We ran HSE06 on a neutral missing Sb atom (4-fold site) in Sr₂MgPd₄Sb₃ (P4̄m2) (periodic cell with 30 atoms) (remark: doubtful: the cell's symmetry or starting geometry may have kept it from a lower structure) and found that its electronic DOS in a window of about ±0.4 eV centered on the Fermi energy is 0.405 states/eV per atom.
We ran r²SCAN+SOC on Sr₂InSn (Fm3̄m) and found that its electronic DOS in a window of about ±0.4 eV centered on the Fermi energy is 0.553 states/eV per atom.
We ran SOGGA on Pd₂Au₅AgHg (Cm) and found that its electronic DOS in a window of about ±0.4 eV centered on the Fermi energy is 0.343 states/eV per atom and its excess enthalpy over a mechanical mixture of C2/m Pd₂Au₅Ag₂ and C2/m Pd₂Au₅Hg₂ is 1.531 meV per atom.
We ran r²SCAN+SOC on Sr at the Ba position (14-fold site) in Ba₂Mg₃Si₄ (P1̄) (1 out of 8) and found that its electronic DOS in a window of about ±0.4 eV centered on the Fermi energy is 0.254 states/eV per atom.
We ran PBEsol on La2Rh2Pd4B (P4/mmm) and found that its electronic DOS in a window of about ±0.4 eV centered on the Fermi energy is 0.219 states/eV per atom.
When Ra2Sr4NiPdO10 (C2/m) is calculated with PBEsol (remark: doubtful), the electronic DOS in a window of about ±0.4 eV centered on the Fermi energy is 0.668 states/eV per atom.
We ran r2SCAN on a neutral missing Sn atom in ZrCu₂Sn (P6₃/mmc) (periodic cell with 32 atoms) and found that its electronic DOS in a window of about ±0.4 eV centered on the Fermi energy is 0.270 states/eV per atom.
We ran HSE06 on BaPbHfNbO6 (F-43m) and found that its electronic DOS in a window of about ±0.4 eV centered on the Fermi energy is 0.268 states/eV per atom.
When P at the N position (next to 4 V and 2 W) in V₂W₂CN₃ (Fmm2) (1 out of 9) is calculated with optPBE-vdW, the electronic DOS in a window of about ±0.4 eV centered on the Fermi energy is 0.292 states/eV per atom.
We ran r²SCAN+rVV10 on a neutral missing Ru atom in RuCuZn₂ (C2/m) (periodic cell with 36 atoms) and found that its electronic DOS in a window of about ±0.4 eV centered on the Fermi energy is 0.468 states/eV per atom.
We ran PBEsol on neutral O in an interstitial position in Cr₂Rh₃ (I4/mmm) (periodic cell with 25 atoms) and found that its electronic DOS in a window of about ±0.4 eV centered on the Fermi energy is 0.957 states/eV per atom.
We ran r2SCAN on Y₉In₃N₂ (P3̄m1) and found that its electronic DOS in a window of about ±0.4 eV centered on the Fermi energy is 0.699 states/eV per atom.
When a neutral La-on-Ca antisite in CaLaZn (I4mm) (periodic cell with 27 atoms) is calculated with optB88-vdW, the electronic DOS in a window of about ±0.4 eV centered on the Fermi energy is 1.022 states/eV per atom.
When Si substituting for C (site 1 of 2) in Mo2C (P-31m) (1 in 9) is calculated with r2SCAN, the electronic DOS in a window of about ±0.4 eV centered on the Fermi energy is 0.570 states/eV per atom.
We ran r²SCAN-L on Zr₄S₅SeTe₂ (Pm) and found that its electronic DOS in a window of about ±0.4 eV centered on the Fermi energy is 0.136 states/eV per atom.
We ran PBEsol on Bi at the Nb position (next to 2 C and 4 N) in Ta₂Nb₂CN₃ (Cm) (25% Bi doping) and found that its electronic DOS in a window of about ±0.4 eV centered on the Fermi energy is 0.349 states/eV per atom.
We ran HSE06 on La₆Sc₃CoPt₅ (Cmmm) (dopants close together) and found that its electronic DOS in a window of about ±0.4 eV centered on the Fermi energy is 0.788 states/eV per atom.
We ran HSEsol on Cu at the Rh position in TiRh₃ (Pm3̄m) (16.7% Cu doping) and found that its electronic DOS in a window of about ±0.4 eV centered on the Fermi energy is 0.545 states/eV per atom.
We ran PBEsol on a neutral missing In atom (next to 1 Ag, 6 In and 5 Ni) in Ni₅AgIn₉ (P31m) (periodic cell with 30 atoms) and found that its electronic DOS in a window of about ±0.4 eV centered on the Fermi energy is 0.363 states/eV per atom.
We ran mBEEF on a neutral Hf-on-Mg antisite in MgSc₂Hf (P4/mmm) (periodic cell with 48 atoms) and found that its electronic DOS in a window of about ±0.4 eV centered on the Fermi energy is 1.057 states/eV per atom.
We ran r2SCAN on Au8InSn2 (C2/m) and found that its electronic DOS in a window of about ±0.4 eV centered on the Fermi energy is 0.318 states/eV per atom.
When a neutral missing Cs atom in Cs₄O₅At (I4) (periodic cell with 30 atoms) is calculated with HSEsol (remark: doubtful: the average over energy may be far from the value at the Fermi level itself, and can even change the other way), the electronic DOS in a window of about ±0.4 eV centered on the Fermi energy is 0.263 states/eV per atom.
When Ir₂PdSn₄ (R3̄m) is calculated with HSE06, the electronic DOS in a window of about ±0.4 eV centered on the Fermi energy is 0.344 states/eV per atom.
When Sc at the Ti position in 1T-titanium(IV) selenide (P3̄m1) (1 out of 9) is calculated with HSE06, the electronic DOS in a window of about ±0.4 eV centered on the Fermi energy is 0.130 states/eV per atom.